Calculated properties

scheelite-type O₄VY, Co_V, on 1 of 4 sublattice sites by LDA => total magnetization of the cell 4 μB, highest spin magnetic moment among all atomic sites 2.224 μB
CoCu₃S₄Y₈ (#8) by MACE-MPA-0 (machine-learned potential) => volume 21.6 Å3/atom
tetragonal Cl₃CsSr, (100) surface plane, film thickness 15.5 Å by HSE12s => theoretical band gap Eg 6.02 eV
AgIr₂Zn₉ (#123), Al_Zn (site 1 of 4), on 1 of 36 sublattice sites by r2SCAN+rVV10 (remark: doubtful: it includes the strain energy of another functional's geometry) => substitution energy E_sub 0.12 eV
Sc3GaN4 (C2/m), (010) surface, 7.8 Å film by HSE06 => ionization potential (IP) 4.08 eV
Ir2Rh (P-3m1), (0001) surface, 19.8 Å film by LDA => DOS near EF (about ±0.2 eV) 1.186 states/eV per atom
BaRb₂Se₄Sn₂ (#12), (010) surface plane, film thickness 8.5 Å by HSE06 => E_vac − E_CBM 2.25 eV
Hf₄S₃Se₄Te (#6), V_S× (site 2 of 3), periodic cell with 24 atoms by TM (remark: doubtful: the moment doesn't fit the electron count, so bands are partly filled on this k-mesh) => theoretical HOMO-LUMO energy gap ΔEHL 0.000 eV
hexagonal BRh, Rh_B×, periodic cell with 32 atoms by r2SCAN => DOS near EF (about ±0.4 eV) 0.309 states/eV per atom
IrNi (#141), (001) surface plane, film thickness 7.5 Å by SevenNet-0 (machine-learned potential) => γ_surf 2.42 J/m2
Ni₃Sn₂Zr₂ (#160), (112̄0) surface plane, film thickness 8.7 Å by r2SCAN => mean nearest-neighbour distance 2.578 Å, film thickness (nucleus to nucleus) 6.904 Å, smallest interatomic separation 2.494 Å
MgTl2Cl4 (C2/m) by HSE06 => lattice parameter a 13.24 Å, b-axis length 3.879 Å, c lattice constant 8.372 Å, interaxial angle β in the conventional cell 113.7 °
Ti4Pd5Zn (P4/mmm), Au substituting for Pd (site 3 of 3), 1 in 20 by r2SCAN => DOS near EF (about ±0.4 eV) 0.975 states/eV per atom
AgMg₆Pt₂ (#164), (101̄0) surface plane, film thickness 4.0 Å by r2SCAN => γ_surf 0.94 J/m2
In4P3As, (11-20) film, about 10 Å thick ({110} on the underlying cubic axes) by PBEsol => ionization potential (IP) 5.10 eV
F₂ORe, V_F× (site 2 of 2) in a sheet, periodic cell with 32 atoms by BLYP (remark: doubtful) => work function 6.54 eV
Al₂CuTi (#166) by LDA => theoretical band gap Eg 0.00 eV
Ge₂Sc₂Se₅ (#8), (010) surface plane, film thickness 8.2 Å by HISS => theoretical smallest direct gap 2.448 eV
Ga₄Rh₃ (#166), Ir_Rh (14-fold site), on 1 of 12 sublattice sites by HISS => DOS near EF (about ±0.4 eV) 0.331 states/eV per atom
BrPoRh, V_Po× in a sheet, periodic cell with 36 atoms by LDA => theoretical largest eigenvalue gap in the neighborhood of the Fermi level 0.717 eV, theoretical HOMO-LUMO energy gap ΔEHL 0.717 eV
Cu₃Pt (#139), (100) surface plane, film thickness 3.7 Å by HSE06 (remark: doubtful: it includes the strain energy of another functional's geometry) => γ_surf 1.64 J/m2
Fe2ZrO5 (Cmcm), neutral O vacancy (next to 3 Fe and 1 Zr), 48-atom cell by r2SCAN+rVV10 (remark: doubtful: the moment doesn't fit the electron count, so bands are partly filled on this k-mesh) => total magnetization of the cell 1.764 μB, highest spin magnetic moment among all atomic sites 3.984 μB
Al₂Mo₃TaW₂ (#107) by r2SCAN => DOS near EF (about ±0.4 eV) 0.838 states/eV per atom, isotropic shear modulus μ (Hill approximation) 68.55 GPa, VRH-averaged elastic modulus E 186.3 GPa, mixing energy relative to Ta₂WAl and Mo₂WAl in the P4/mmm structure 25.62 meV atom⁻¹, ν (Hill average) 0.359, polycrystalline longitudinal sound velocity 5.164 km s⁻¹
BaGaPd (#194) by rev-vdW-DF2 => DOS near EF (about ±0.4 eV) 0.779 states/eV per atom, isotropic shear modulus μ (Hill approximation) 9.33 GPa, VRH-averaged elastic modulus E 26.30 GPa, C11 72.42 GPa, C12 59.84 GPa, C13 33.55 GPa
C₂F₆O₆S₂Zn (#148), 2D sheet, layer count 1 by LDA => average electron effective mass 1.49 m_0
C₆Ta₃TiV₂ (#156), v_Ti×, periodic cell with 48 atoms by PBEsol => DOS near EF (about ±0.4 eV) 0.350 states/eV per atom
BiCaFe₂O₆ (#146), Mn_Fe (site 2 of 2), 12.5% Mn doping by r2SCAN => lattice parameter a 5.455 Å, c lattice constant 13.37 Å, average nearest-neighbor distance at the 6-coordinate dopant site 1.916 Å, relative change in volume per atom -0.134 %
alpha-NaO₃V, N_O (2-fold site), on 1 of 24 sublattice sites by vdW-DF2 => total magnetization of the cell 1 μB, highest spin magnetic moment among all atomic sites 0.666 μB
stibnite S₃Sb₂ (#62), 2D sheet, 2L by HSE06@PBE => theoretical band gap Eg 1.95 eV; vs experiment: bulk S3Sb2 (Pnma): band gap 1.62 eV
InMnMoO₆Sc (#146) by PET-OMat-S (machine-learned potential) => Debye temperature from elastic constants 417.9 K
Mg4Zn4S5Se3 (P3m1), neutral Zn vacancy (site 1 of 4), 48-atom cell, from the pure elements by HSE06 (remark: doubtful: it includes the strain energy of another functional's geometry) => ΔEf 5.23 eV
RhAg3Zn4 (P4/mmm), neutral Zn vacancy (next to 8 Ag and 6 Zn), 32-atom cell, from the pure elements by mBEEF (remark: doubtful: it includes the strain energy of another functional's geometry) => ΔEf 0.56 eV